First-principles data

crystal & space group & case & theory & remark & result \\
\hline
copper mercury gallium sulfide (CuHg$_2$GaS$_4$) & I$\bar{4}$, no. 82 & silver incorporated on the mercury sublattice (site 2 of 2), doped with 25% silver & HSE06 & - & calculated largest energy gap near the Fermi level 1.146 eV; calculated occupied-unoccupied gap 0.000 eV \\
Ag-Sn-Bi compound AgSnBi & I4mm, no. 107 & (110) surface plane, 11.9 Å thick layer & BLYP & doubtful: it includes the strain energy of another functional's geometry & surface energy γ 0.03 J/m2 \\
K$_2$Mg$_2$AsBi & P4mm, no. 99 & - & LDA & - & average electron effective mass 0.10 m_0 \\
Ca-La-Ni-Ga compound CaLa$_2$Ni$_4$Ga$_2$ & C2/m, no. 12 & (001) surface plane, 8.0 Å thick layer & LDA & - & work function 2.77 eV \\
Co2Al5 & P63/mmc & Ga substituting for Co (12-fold site), 1 in 8 & r2SCAN & - & substitution energy E$_{sub}$ 2.44 eV \\
NaY2AgSe4 & P2/m & - & r2SCAN & - & cell length a 7.143 angstrom; length of lattice vector b 4.132 angstrom; c-axis length 7.147 angstrom \\
magnesium bismuth oxide (MgBiO$_3$) & R$\bar{3}$, no. 148 & (11$\bar{2}$0) surface plane, 8.4 Å thick layer & r²SCAN+D3(BJ)-ATM & - & surface energy γ 1.03 J/m2 \\
Y2PdGa & Fm-3m & (110) surface, 12.4 Å film & LDA & - & work function 3.64 eV \\